Q: What does PBEsol+DMFT give for MnRu4Si3 [I4/mmm] (on the lattice of MnRu4Ge3)?
A: The maximum long-time d-shell magnetic moment in the paramagnetic phase is 3.469 μB and the largest instantaneous d-shell magnetic moment is 3.654 μB.

Q: What does PBEsol+DMFT give for Zr2CoNi [Amm2]?
A: The maximum long-time d-shell magnetic moment in the paramagnetic phase is 0.117 μB, the largest instantaneous d-shell magnetic moment is 1.433 μB and the mass enhancement m*/m is 1.117.

Q: What does PBEsol+DMFT give for CoPSe [P2_1/c]?
A: The maximum long-time d-shell magnetic moment in the paramagnetic phase is 0.000 μB and the largest instantaneous d-shell magnetic moment is 1.310 μB.

Task: estimate the PBEsol+DMFT result for Nb2SiC [P6_3/mmc].
Answer: maximum long-time d-shell magnetic moment in the paramagnetic phase 0.000 μB, largest instantaneous d-shell magnetic moment 1.686 μB and mass enhancement m*/m 1.058

Q: What does PBEsol+DMFT give for Ca2Rh3Zn [R-3m]?
A: The maximum long-time d-shell magnetic moment in the paramagnetic phase is 0.115 μB, the largest instantaneous d-shell magnetic moment is 1.086 μB and the mass enhancement m*/m is 1.215.

Q: What does PBEsol+DMFT give for Fe13Ge3 [Pm-3m] (uniaxial [111] strain of -1.5%)?
A: The maximum long-time d-shell magnetic moment in the paramagnetic phase is 2.299 μB and the largest instantaneous d-shell magnetic moment is 2.565 μB.

Q: What does PBEsol+DMFT give for Ruddlesden-Popper Sr2MoO4 (uniaxial [001] strain of -1%)?
A: The maximum long-time d-shell magnetic moment in the paramagnetic phase is 0.876 μB, the largest instantaneous d-shell magnetic moment is 1.856 μB and the mass enhancement m*/m is 2.035.

Task: estimate the PBEsol+DMFT result for Ti4WCu3 [P4/mmm] (-3% biaxial strain in the (100) plane).
Answer: maximum long-time d-shell magnetic moment in the paramagnetic phase 0.563 μB, largest instantaneous d-shell magnetic moment 1.745 μB and mass enhancement m*/m 1.362

Q: What does PBEsol+DMFT give for BaCr2O5 [Pmmn] (uniaxial [001] strain of +3%)?
A: The maximum long-time d-shell magnetic moment in the paramagnetic phase is 1.920 μB and the largest instantaneous d-shell magnetic moment is 2.287 μB.

Q: What does PBEsol+DMFT give for ZrAl3-type MnPd3 (under biaxial strain of -3% in the (001) plane)?
A: The maximum long-time d-shell magnetic moment in the paramagnetic phase is 4.067 μB and the largest instantaneous d-shell magnetic moment is 4.147 μB.

Task: estimate the PBEsol+DMFT result for NbPt4Se8Te2 [P3m1].
Answer: maximum long-time d-shell magnetic moment in the paramagnetic phase 0.287 μB, largest instantaneous d-shell magnetic moment 1.769 μB and mass enhancement m*/m 1.127

Q: What does PBEsol+DMFT give for La2NiGa10 [I4/mmm] (+3% biaxial strain in the (100) plane)?
A: The maximum long-time d-shell magnetic moment in the paramagnetic phase is 0.041 μB, the largest instantaneous d-shell magnetic moment is 0.984 μB and the mass enhancement m*/m is 1.039.